Simulation summary

We ran r2SCAN meta-GGA on VCuAu2 (P4/mmm) and found that its total magnetic moment per atom is 0.00 μB per atom.